| formula | symmetry | system | functional | result |
|---|---|---|---|---|
| Sb<sub>2</sub>Te<sub>3</sub> | Pnma, #62 | temperature: 600, bands: hse06, carriers: electrons, doping: 19 | AMSET without the carriers' screening of phonons (r2SCAN's bands fitted to HSE06's, with spin-orbit coupling) | rate at which polar phonons scatter electrons in the pure crystal at 600 K 103.5 per ps; Seebeck coefficient with 10¹⁹ electrons per cm³ at 600 K by AMSET -385 μV/K |
| Ga2SbP | I-42d | - | AMSET without the carriers' screening of phonons (r2SCAN's bands fitted to HSE06's, with spin-orbit coupling) | rate at which polar phonons scatter electrons in the pure crystal at 600 K 17.0 per ps |
| stannite Cu<sub>2</sub>CdSiTe<sub>4</sub> | - | temperature: 600, carriers: electrons, doping: 19 | r2SCAN | rate at which polar phonons scatter electrons in the pure crystal at 600 K 31.9 per ps; electrons' deformation potential 4.7 eV; electronic permittivity, as AMSET was given it 10.8; static permittivity, as AMSET was given it 12.7; polar phonon's effective energy 19 meV; longitudinal modulus, as AMSET was given it 85 GPa |
| Ag<sub>2</sub>MgGeTe<sub>4</sub> | I-4, #82 | temperature: 600, carriers: electrons, doping: 19 | r2SCAN | rate at which polar phonons scatter electrons in the pure crystal at 600 K 46.7 per ps; electrons' deformation potential 3.0 eV; electronic permittivity, as AMSET was given it 9.9 |
| KAlSb4 | Pnma | temperature: 600, bands: hse06, carriers: electrons, doping: 19 | AMSET without the carriers' screening of phonons (r2SCAN's bands fitted to HSE06's, with spin-orbit coupling) | rate at which polar phonons scatter electrons in the pure crystal at 600 K 31.1 per ps; Seebeck coefficient with 10¹⁹ electrons per cm³ at 600 K by AMSET -243 μV/K |